With hybrid DFT (HSE06), we obtain for V substituting for Mg in MgMoN2 [P63/mmc] (1 in 8) a substitution energy E_sub of 0.40 eV.

Calculations on Ga substituting for Al in MoSi2-type Au2Al [I4/mmm] (1 in 16) with DFT (r2SCAN) yield a substitution energy E_sub of 0.80 eV.

Calculations on Te_As (site 5 of 5) in Al3In5P3As5 [#6] (substitution level 1/10) with DFT (PBEsol) (remark: doubtful) yield a substitution energy E_sub of 0.80 eV.

With DFT (PBEsol), we obtain for Bi substituting for Ti (site 2 of 2) in Ti3NTe [Cmcm] (1 in 18) a substitution energy E_sub of 4.17 eV.

Calculations on Se_O (next to 2 Ti) in Ruddlesden-Popper TiSr2O4 (substitution level 1/20) with MACE-MPA-0+D3(BJ) (machine-learned potential) yield a substitution energy E_sub of 5.84 eV.

Calculations on Hg_Cd in CdAg2SiS4 [#31] (substitution level 1/4) with DFT (r2SCAN) yield a substitution energy E_sub of 1.20 eV.

With hybrid DFT (HSE06), we obtain for Zr_Sc in Ga2AgAu2Sc [#164] (substitution level 1/6) a substitution energy E_sub of 0.50 eV.

With AM05, we obtain for W substituting for Ag in orthorhombic AgCNS [Pnnm] (1 in 8) (remark: doubtful: it includes the strain energy of another functional's geometry) a substitution energy E_sub of 3.46 eV.

Calculations on Cd substituting for Zn in LaAuZnAs2 [P3m1] (1 in 9) with SevenNet-0 (machine-learned potential) yield a substitution energy E_sub of 0.00 eV.

Calculations on Ge substituting for Bi in Ba3BiO [Pm-3m] (1 in 8) with hybrid DFT (HSE06) (remark: doubtful) yield a substitution energy E_sub of 0.88 eV.

With DFT (PBEsol), we obtain for Sc_Hf in AlCuRhHf [#216] (substitution level 1/8) a substitution energy E_sub of -0.24 eV.

Calculations on I_S in NbS [#164] (substitution level 1/18) with DFT (PBEsol) yield a substitution energy E_sub of 3.68 eV.